## GaAlSb2 (P-4m2), interstitial W, an ordered alloy
DFT-HSE06 results
remark: a lower state may be missing; a charge may not be stable; this method missed its lab check
highest stable charge: 2 e

## CH3CH2I(ads) → CH2CH2I(ads) + H(ads) on chd-precovered (1.9 nm⁻²) Ru(0001), 1.59 nm² cell, chd: 1,3-cyclohexadiene
RPBE//rev-vdW-DF2 results
remark: only an estimate, as no saddle converged; a reactant or product has no intact minimum; the clean surface's cell may differ in width; the clean surface's value is doubtful; further bonds break past the saddle
energy of the transition state less that on the clean surface, both relative to the gas: 1.56 eV